Q: What does HSE06@PBE give for ordered Si$_{0.5}$Sn$_{0.5}$ (P6$_{3}$mc, hexagonal)?
A: The computed bandgap is 0.7 eV.

Q: What does HSE06@PBE give for hafnium orthosilicate (P2$_{1}$/c, monoclinic)?
A: The computed bandgap is 5.0 eV.
When HfSiO4 (amorphous) is measured, the band gap is 6.0 eV.

Task: estimate the DFT (PBEsol) result for the (110) face of zinc blende gallium(III) nitride (4.8 Å thick layer).
Answer: computed bandgap 1.2 eV
Measurements on bulk GaN (zincblende, F-43m) find a band gap of 3.23 eV (direct, modulated photoreflectance).

Q: What does HSE06@PBE give for the (010) face of ordered Ge$_{0.5}$Sn$_{0.5}$O$_{2}$ (Cmmm, orthorhombic) (10.0 Å thick layer)?
A: The computed bandgap is 2.5 eV.

Task: estimate the HSE06@PBE result for In2PAs (I-42d).
Answer: computed bandgap 0.8 eV

Q: What does PW91 give for CaFeCoAs2 (I-4m2)?
A: The computed bandgap is 0.0 eV.

Q: What does DFT-LDA give for the (110) face of IrNiSi$_{2}$ (Pmm2, orthorhombic) (6.7 Å thick layer)?
A: The computed bandgap is 0.0 eV.

Task: estimate the r2SCAN meta-GGA result for the (110) face of barium tungsten oxide (I4$_{1}$/amd, tetragonal) (5.7 Å thick layer).
Answer: computed bandgap 5.1 eV